Calculated properties

Formula & Functional & Average volume per atom [Å³ per atom] \\
\hline
alpha-Ge$_{3}$N$_{4}$ & DFT-PBEsol & 12.5 \\